First-principles data

Formula; Case; Method; Remark; Result
aminated m-HfO2(001) with 3.8 bridging NH2/nm² and 3.8 bridging OH/nm²; "F atom (in C5HF6O2; bonded to C; one of 6 alike) of reacted hexafluoroacetylacetone (enol) (split into C5HF6O2 (on Hf) and H (on O)), coverage 0.95 per nm²"; r²SCAN+rVV10; "the surface is metastable, as it has a lower form; other products may be lower"; "bond length F-C 1.34 Å; height above the adsorbate-free surface's top heavy atom 5.4 Å"
O2(ads) on CH2CHCH2-precovered Rh(211) with a CH2CHCH2 areal density of 2.8 × 10^14 cm⁻²; 1.07 nm² cell; rev-vdW-DF2; -; "net Bader charge on the adsorbate -0.73 e; work function change on adsorption 0.35 eV; highest harmonic wavenumber of the adsorbate 772 cm-1"
reaction Ta((CH3)3CN)(N(CH3)2)3(NH3)* → Ta((CH3)3CN)(N(CH3)2)3(NH2)* + H* on N-terminated ε-TaN(10-11); -; harmonic transition-state theory on r²SCAN+rVV10//rev-vdW-DF2; "the same calculation in rev-vdW-DF2 missed its lab check on barriers; a pose with a barely broken bond is lower; further bonds break past the saddle"; "log10 of the forward rate constant in s⁻¹ (200 °C) 10.6; log10 of the forward rate constant in s⁻¹ (300 °C) 11.1; log10 of the forward rate constant in s⁻¹ (400 °C) 11.4"
amorphous In-Ga-O with In:Ga = 2:1; "O atom (bonded to 3 In; 3.77 Å from the defect) at an O vacancy (charge 0; the missing O was bonded to 3 In and 1 Ga; nearest metals In at 2.0 Å, In at 2.1 Å, In at 2.1 Å, Ga at 2.3 Å and Ga at 4.0 Å)"; r²SCAN; "such values missed their lab check; a learned potential made the glass; it may ionize in a larger cell"; "quadrupole coupling C_Q of ¹⁷O -5.52 MHz; field-gradient asymmetry η 0.80"